Computed values

When Mg substituting for In in zinc-blende InAs [F-43m] (25% Mg) is calculated with WC (remark: doubtful: a missing or small moment may come from starting with too little spin, or none), the M_tot per cell is 0.000 μB and the maximum local spin moment is 0.000 μB.

When the (001) surface of CoNiGeSi [P21, #4] (thickness t = 13.8 Å) is calculated with DFT-PBE, the D(E) averaged from about 0.2 eV below to about 0.2 eV above EF is 0.496 states/eV per atom.